Computed values

Calculations on LaN3O6 in R3m (-3.6% biaxial strain in the (0001) plane) with GGA-PBEsol (remark: doubtful) yield a mean electron effective mass of 6.50 electron masses. Calculations on intermetallic CoAg2Cu2 in R3m (+1.5% isotropic strain within the (0001) plane) with r²SCAN yield a volume of 14 Å³ per atom. Calculations on CaZnO2 (calcium zinc oxide) in P3m1 with GGA-PBEsol yield an elastic constant C33 of 128.8 GPa, an elastic constant C44 of 19.87 GPa, a Poisson's ratio (Hill average) of 0.393, a longitudinal speed of sound in a polycrystal of 5.757 km/s, a transverse speed of sound in a polycrystal of 2.422 km/s and an elastic Debye temperature of 335.3 K. Calculations on Ga3PAs2 in Cc (+0.75% biaxial strain in the (010) plane) with GFN1-xTB (tight binding) yield a volume of 24 Å³ per atom.